Calculated properties

Within BEEF-vdW, In substituting for Sn (site 2 of 2) in Hf3Sn2S5Se5 (P3m1) (1 in 6) (remark: doubtful: the moment doesn't fit the electron count, so bands are partly filled on this k-mesh) is found to have a total magnetization of the cell of 0.768 μ_B and a maximum local spin moment of 0.131 μ_B.